formula	case	theory	remark	Arrhenius activation energy for molecular desorption (250 °C) [eV]	base-10 logarithm of the rate constant for desorption of the intact molecule in s⁻¹ at 150 °C	base-10 logarithm of the rate constant for desorption of the intact molecule in s⁻¹ at 250 °C	base-10 logarithm of the rate constant for desorption of the intact molecule in s⁻¹ at 350 °C
clean TiN(100)	bis(ethylcyclopentadienyl)ruthenium adsorbed on a full inhibitor layer of diethyl disulfide (bound by Et2S2 → 2 C2H5S*; 2.8 per nm²), less one molecule per cell,, 1.78 nm² supercell	transition-state theory on optB88-vdW//r2SCAN+rVV10	not checked against measurements; with estimated vibrations	0.87	7.9	9.9	11.2